Task: estimate the harmonic transition-state theory on optB88-vdW//rev-vdW-DF2 result for the reaction SiH2Cl* → SiHCl* + H* on Si-terminated NiSi2(111) (remark: the same calculation in rev-vdW-DF2 missed its lab check on barriers).
Answer: log10 of the rate constant of the forward reaction in s⁻¹ at 200 °C 4.1, log10 of the rate constant of the forward reaction in s⁻¹ at 300 °C 5.5, log10 of the rate constant of the forward reaction in s⁻¹ at 400 °C 6.5 and lg(k_rev/s⁻¹) at 300 °C, site-normalised, unit coverages 6.4